First-principles data

## V4Ni5 [I4/mmm]
r2SCAN meta-GGA results
density of states at the Fermi level: 0.98 per eV per atom

## Tm2Co12P7 [P-6, no. 174]
r2SCAN meta-GGA results
density of states at the Fermi level: 0.38 per eV per atom

## Ag4Al5 [Cm, no. 8]
r2SCAN meta-GGA results
real part of the dielectric function at 633 nm: -23
imaginary dielectric function ε_2(633 nm): 28

## LaIn2PuTe4 [P2/m]
r2SCAN+rVV10 results
V/N: 35.5 Å^3/atom

## BaCo(SeO3)2 [C2/c, no. 15]
r2SCAN+U results
average partial charge on barium by Bader partitioning: 1.70 e
average partial charge on cobalt by Bader partitioning: 1.37 e
average partial charge on selenium by Bader partitioning: 2.02 e
average partial charge on oxygen by Bader partitioning: -1.19 e

## PrSmBr5 [P21/m]
r2SCAN+rVV10 results
valence-band separation E_v1 − E_v2 within the VBM spin channel: 0.00 eV

## Tl2TbHoSe4 [P2/m, no. 10]
HSE06 hybrid DFT results
remark: 4f levels left out
calculated band-gap energy: 1.72 eV

## calcium hydrosulfide [P-3m1, no. 164]
r2SCAN+rVV10 shifted to the HSE06 gap results
refractive index at 589 nm (E ⊥ c): 1.90
refractive index along the c axis at 589 nm: 1.89

## TiNb6V [Cmmm, no. 65]
r2SCAN meta-GGA results
plasma frequency: 5.61 eV
rms band velocity at the Fermi level: 4.36 ×10⁵ m/s
electrical resistivity times electron MFP: 7.46 ×10⁻¹⁶ Ω m²
smallest intraband plasma frequency: 5.21 eV
ω_p,max: 6.26 eV
ρ × λ (best axis): 5.80 ×10⁻¹⁶ Ω m²

## La6GeAs2Se3 [C2/m, no. 12]
r2SCAN+rVV10 results
formation energy from the elements: -1.98 eV per atom

## Lu3Cu4Si4 [Immm, no. 71]
r2SCAN meta-GGA results
ε_2^inter(3 eV): 16
ε_2^inter(5 eV): 9.4

## ordered Na0.5Li0.5AgCl2 [Pmn2_1, no. 31]
r2SCAN+rVV10 results
ΔE_hull: 20 meV per atom
crystal binding energy relative to isolated atoms: 3.18 eV per atom
mass density: 3.97 g/cm^3

## C5HN7 [P21/c]
r2SCAN+rVV10 results
electron effective mass: 2.70 m_e

## NbV2Te6 [C2/m]
r2SCAN+rVV10 results
calculated band gap with SOC: 0.00 eV

## LaCuTa2O7Cl [P4/mmm]
r2SCAN+U results
ΔE_hull: 52 meV per atom
mass density: 6.72 g/cm^3
E_form (SOC): -2.863 eV per atom

## lithium lead iodide [P2_1/m, no. 11]
r2SCAN meta-GGA results
non-SOC r2SCAN band gap: 3.00 eV

## Ca3Zn3Ga [C2/m, no. 12]
r2SCAN meta-GGA results
plasma frequency: 3.57 eV
rms band velocity at the Fermi level: 4.45 ×10⁵ m/s
electrical resistivity times electron MFP: 18.9 ×10⁻¹⁶ Ω m²
smallest intraband plasma frequency: 2.26 eV
ω_p,max: 4.54 eV
ρ × λ (best axis): 12.3 ×10⁻¹⁶ Ω m²

## ordered Rb2ZnSn0.5Ge0.5 [Amm2, no. 38]
r2SCAN meta-GGA results
formation energy from the elements: -0.21 eV per atom

## Ti3Co2Ni [P4/mmm, no. 123]
r2SCAN meta-GGA results
colour parameter L*: 73
colour parameter a*: 0.00
colour coordinate b*: -7
C* (CIELAB color): 7

## Ba2AgGa7 [P-4m2, no. 115]
r2SCAN meta-GGA results
plasma frequency: 4.22 eV
rms band velocity at the Fermi level: 6.75 ×10⁵ m/s
electrical resistivity times electron MFP: 19.8 ×10⁻¹⁶ Ω m²
smallest intraband plasma frequency: 2.90 eV
ω_p,max: 4.75 eV
ρ × λ (best axis): 15.9 ×10⁻¹⁶ Ω m²

## KMgNiIO6 [P312, no. 149]
r2SCAN meta-GGA results
volume magnetization μ_0M: 0.15 T

## Rh2SnSb [Pmc21]
r2SCAN meta-GGA results
formation energy from the elements: -0.56 eV per atom

## V4O3F9 [P1, no. 1]
r2SCAN+U results
average partial charge on vanadium by Bader partitioning: 2.28 e
average partial charge on oxygen by Bader partitioning: -0.90 e
average partial charge on fluorine by Bader partitioning: -0.71 e

## Rb2MoI5Br [Fmm2, no. 42]
r2SCAN+U+rVV10 results
ΔE_hull: 56 meV per atom
mass density: 4.68 g/cm^3
E_form (SOC): -0.997 eV per atom

## Ba3Fe2IrO9 [P63mc]
r2SCAN+U results
volume magnetization μ_0M: 0.17 T

## La2Ru2Al [Cmce, no. 64]
r2SCAN meta-GGA results
maximum ρλ over the transport axes: 24.7 ×10⁻¹⁶ Ω m²

## Sr2Ga2Sn3 [Cmcm, no. 63]
r2SCAN meta-GGA results
hyperbolic bandwidth: 0.00 eV
⟨ε_2^inter⟩ (800–2500 nm): 38

## Ba4GaON3 [Pbca, no. 61]
HSE06 hybrid DFT results
calculated band-gap energy: 2.20 eV

## TaNi2B4 [Immm]
r2SCAN meta-GGA results
C11: 587 GPa
C12: 157 GPa
C13: 140 GPa
C22: 495 GPa
C23: 149 GPa
C33: 598 GPa

## cubic Laves phase CaAl2
r2SCAN meta-GGA results
number of 3p electrons per aluminum atom in filled states: 2.6
occupied Al 3p band center relative to the Fermi level: -2.78 eV

## magnesium ferrite [C2/m, no. 12]
r2SCAN+U results
magnetic moment per atom: 0.00 Bohr magnetons per atom
experiment: MgFe2O4 (spinel, Fd-3m): saturation moment per atom = 0.157 μB

## ZrPd12Bi3 [P4/mmm, no. 123]
r2SCAN meta-GGA results
number of 4d electrons per zirconium atom in filled states: 2.7
occupied Zr 4d band center relative to the Fermi level: -3.42 eV
number of 4d electrons per palladium atom in filled states: 9.3
occupied Pd 4d band center relative to the Fermi level: -3.04 eV
number of 6s electrons per bismuth atom in filled states: 1.7
occupied Bi 6s band center relative to the Fermi level: -11.52 eV